Simulation summary

| Compound | Symmetry | System | Method | Remark | Result |
|---|---|---|---|---|---|
| HfZrO4 | P21 | Mg on Zr's site, an ordered alloy, with the pure elements as reservoirs | DFT-HSE06 | a hybrid suits this metal reservoir poorly; not checked against measurements | formation energy with Fermi level in mid gap 4.21 eV; most stable charge with Fermi level in mid gap -2 e; formation energy with Fermi level at valence band top (charge 0) 7.17 eV; formation energy with Fermi level at valence band top (charge -2) 9.96 eV |
| B-Ta2O5 | C2/c | Nb on Ta's site, with the pure elements as reservoirs | rev-vdW-DF2 with HSE06 band edges | not checked against measurements | formation energy with Fermi level in mid gap 0.65 eV; most stable charge with Fermi level in mid gap 0.00 e |
| 4H-SiC | - | Ru_Si center, on the 2b site with 4 C neighbours at a mean 1.89 Å, with the pure elements as reservoirs | DFT-HSE06 | a hybrid suits this metal reservoir poorly; not checked against measurements | formation energy with Fermi level in mid gap 3.80 eV; most stable charge with Fermi level in mid gap 0.00 e; formation energy with Fermi level at valence band top (charge +1) 3.09 eV; formation energy with Fermi level at valence band top (charge 0) 3.80 eV; formation energy with Fermi level at valence band top (charge -1) 6.49 eV |
| α-quartz SiO2 | P3221, trigonal | C_i center, with the pure elements as reservoirs | r2SCAN with HSE06 band edges | a lower state may be missing; not checked against measurements | formation energy with Fermi level in mid gap 4.91 eV; most stable charge with Fermi level in mid gap 0.00 e |
| β-Ga2O3 | C2/m | interstitial Ta, with the pure elements as reservoirs | r2SCAN with HSE06 band edges | a lower state may be missing; an unsure finite-size correction; not checked against measurements | formation energy with Fermi level in mid gap -1.61 eV; most stable charge with Fermi level in mid gap 5 e |
| ζ-Nb2O5 | - | Cl_i center, with the pure elements as reservoirs | r2SCAN with HSE06 band edges | a lower state may be missing; not checked against measurements | formation energy with Fermi level in mid gap 2.66 eV; most stable charge with Fermi level in mid gap 1 e |
| AlSb | - | W_Al center, with the pure elements as reservoirs | DFT-HSE06 | a hybrid suits this metal reservoir poorly; not checked against measurements | formation energy with Fermi level in mid gap 4.39 eV; most stable charge with Fermi level in mid gap 0.00 e; formation energy with Fermi level at valence band top (charge +1) 3.62 eV; formation energy with Fermi level at valence band top (charge 0) 4.39 eV; formation energy with Fermi level at valence band top (charge -1) 5.55 eV |
| cubic Y2O3 | - | Na_Y center, on the 8a site with 6 O neighbours at a mean 2.28 Å, with the pure elements as reservoirs | DFT-HSE06 | a hybrid suits this metal reservoir poorly; not checked against measurements | formation energy with Fermi level in mid gap 6.54 eV; most stable charge with Fermi level in mid gap -2 e; formation energy with Fermi level at valence band top (charge -1) 11.08 eV; formation energy with Fermi level at valence band top (charge -2) 12.19 eV |
| wurtzite CdS | - | N_i center, with the pure elements as reservoirs | DFT-HSE06 | a lower state may be missing; not checked against measurements | formation energy with Fermi level in mid gap 3.55 eV; most stable charge with Fermi level in mid gap 1 e; formation energy with Fermi level at valence band top (charge +2) 2.34 eV; formation energy with Fermi level at valence band top (charge +1) 2.44 eV; formation energy with Fermi level at valence band top (charge 0) 3.80 eV; formation energy with Fermi level at valence band top (charge -1) 5.91 eV |
| GaInZnO4 | R3m, rhombohedral | Cd_Ga center, with the pure elements as reservoirs | rev-vdW-DF2 with HSE06 band edges | not converged with the cell's size; not checked against measurements | formation energy with Fermi level in mid gap 3.79 eV; most stable charge with Fermi level in mid gap -1 e |
| ferroelectric TaLiO3 | R3c, rhombohedral | La_Ta center, with the pure elements as reservoirs | DFT-HSE06 | a hybrid suits this metal reservoir poorly; not checked against measurements | formation energy with Fermi level in mid gap 2.88 eV; most stable charge with Fermi level in mid gap -2 e; formation energy with Fermi level at valence band top (charge +4) -0.13 eV; formation energy with Fermi level at valence band top (charge +2) 2.37 eV; formation energy with Fermi level at valence band top (charge -2) 8.37 eV |
| zincblende AlP | - | Fe_i center, with the pure elements as reservoirs | r2SCAN with HSE06 band edges | a lower state may be missing; not checked against measurements | formation energy with Fermi level in mid gap 1.78 eV; most stable charge with Fermi level in mid gap 1 e |
| orthorhombic Sb2Se3 | Pnma | In on Sb's site, on the 4c site with 5 Se neighbours at a mean 2.84 Å, with the pure elements as reservoirs | DFT-HSE06 | not checked against measurements | formation energy with Fermi level in mid gap -0.47 eV; most stable charge with Fermi level in mid gap 0.00 e; formation energy with Fermi level at valence band top (charge 0) -0.47 eV |
| h-BN | P63/mmc | interstitial Ar, with the pure elements as reservoirs | r2SCAN+rVV10 with HSE06 band edges | a lower state may be missing; not converged with the cell's size; not checked against measurements | formation energy with Fermi level in mid gap 3.83 eV; most stable charge with Fermi level in mid gap 0.00 e |
| GeAsSe | Pnna, orthorhombic | P_Se center, with the pure elements as reservoirs | DFT-HSE06 | not checked against measurements | formation energy with Fermi level in mid gap 1.60 eV; most stable charge with Fermi level in mid gap -1 e; formation energy with Fermi level at valence band top (charge +1) 0.79 eV; formation energy with Fermi level at valence band top (charge 0) 1.62 eV; formation energy with Fermi level at valence band top (charge -1) 2.76 eV |
| zincblende GeSi | F-43m, cubic | Re_Si center, with the pure elements as reservoirs | r2SCAN with HSE06 band edges | not checked against measurements | formation energy with Fermi level in mid gap 3.14 eV; most stable charge with Fermi level in mid gap -1 e |
| 2H-WS2 | P63/mmc, hexagonal | Mg_W center, with the pure elements as reservoirs | rev-vdW-DF2 with HSE06 band edges | not checked against measurements | formation energy with Fermi level in mid gap 2.68 eV; most stable charge with Fermi level in mid gap -1 e |
| cubic TiSrO3 | - | N_O center, with the pure elements as reservoirs | rev-vdW-DF2 with HSE06 band edges | not checked against measurements | formation energy with Fermi level in mid gap 4.87 eV; most stable charge with Fermi level in mid gap -1 e |
| InAs | - | C_As center, with the pure elements as reservoirs | r2SCAN+rVV10 with HSE06 band edges | not checked against measurements | formation energy with Fermi level in mid gap 3.44 eV; most stable charge with Fermi level in mid gap -1 e |
| bixbyite In2O3 | Ia-3 | Bi on In's site, on the 24d site with 6 O neighbours at a mean 2.19 Å, with the pure elements as reservoirs | rev-vdW-DF2 with HSE06 band edges | not checked against measurements | formation energy with Fermi level in mid gap 0.79 eV; most stable charge with Fermi level in mid gap 2 e |
| molybdenite (MoS2) | P63/mmc, hexagonal | Pt_i center, with the pure elements as reservoirs | DFT-HSE06 | a lower state may be missing; a hybrid suits this metal reservoir poorly; not checked against measurements | formation energy with Fermi level in mid gap 1.63 eV; most stable charge with Fermi level in mid gap 0.00 e; formation energy with Fermi level at valence band top (charge 0) 1.63 eV |
| Al7InN8 | Cm, monoclinic | Zr_In center, an ordered alloy, with the pure elements as reservoirs | rev-vdW-DF2 with HSE06 band edges | not checked against measurements | formation energy with Fermi level in mid gap -3.13 eV; most stable charge with Fermi level in mid gap 1 e |
| AlIn3As4 | P-43m, cubic | Ta_In center, an ordered alloy, with the pure elements as reservoirs | r2SCAN+rVV10 with HSE06 band edges | not checked against measurements | formation energy with Fermi level in mid gap 1.72 eV; most stable charge with Fermi level in mid gap 1 e |
| wurtzite CdSe | - | P_Cd center, with the pure elements as reservoirs | r2SCAN+rVV10 with HSE06 band edges | not checked against measurements | formation energy with Fermi level in mid gap 2.83 eV; most stable charge with Fermi level in mid gap 1 e |